LAK on r2SCAN geometries gives an O atom (neighbours Ga at 1.89 Å (which has 4 O), Zn at 1.95 Å (3 O), Zn at 2.08 Å (4 O), In at 2.20 Å (6 O); 2.5 Å from the defect) at interstitial H (charge 0; as H on metal; nearest metals Zn at 1.7 Å, Zn at 1.9 Å, In at 2.7 Å, Ga at 2.9 Å and Ga at 3.1 Å) in amorphous InGaZnO4 (cooled at 270 K/ps) (remark: a learned potential made the glass; the structure isn't a minimum in HSE06; this form is never the stable one in HSE06) a Fermi contact coupling A$_{iso}$ of ¹⁷O of -11.6 MHz, a smallest-magnitude principal component of the oxygen-17 hyperfine interaction of -2.5 MHz, an intermediate-magnitude ¹⁷O A-tensor principal component of -2.6 MHz and a largest-magnitude principal value of the ¹⁷O hyperfine tensor of -29.7 MHz.